HISS+SOC predicts that AsPt (space group P63/mmc, No. 194) has a density of states within about 0.2 eV of the Fermi level of 0.313 states/eV per atom and a mean Fermi velocity of 7.672 10⁵ m/s.
PBEsol+SOC gives GeLuRu2Si (space group I4mm, No. 107) (on the lattice of LaRu2GeSi) a density of states within about 0.2 eV of the Fermi level of 0.556 states/eV per atom.
DFT (LDA) predicts that CoPtSi2Sr2 (space group P-4m2, No. 115) has a density of states within about 0.2 eV of the Fermi level of 0.457 states/eV per atom.
DFT-HSE06 predicts that Au2CaIn2Sr (space group P-3m1, No. 164) has a density of states within about 0.2 eV of the Fermi level of 0.389 states/eV per atom.
DFT-PBEsol gives Ti5In4Ga (space group P4/mmm) a density of states within about 0.2 eV of the Fermi level of 0.833 states/eV per atom.
r2SCAN+rVV10 predicts that Ag2CuSn (space group P4/mmm, No. 123) has a density of states within about 0.2 eV of the Fermi level of 0.281 states/eV per atom and a mean Fermi velocity of 11.70 10⁵ m/s.
vdW-DF-cx predicts that NbCoSe2 (space group P-4m2) (+3.6% biaxial strain in the (001) plane) has a density of states within about 0.2 eV of the Fermi level of 0.822 states/eV per atom, a mean Fermi velocity of 1.611 10⁵ m/s, a spin polarisation near the Fermi level of -2.27 %, a largest spin moment on one atom of 0.611 μB, an energy relative to the unstrained cell of 25.01 meV/atom and a mean in-plane stress, positive in tension of 4.941 GPa.
r2SCAN+rVV10 gives Nb8Re (space group I4/mmm, No. 139) (at 12 GPa) a density of states within about 0.2 eV of the Fermi level of 0.997 states/eV per atom.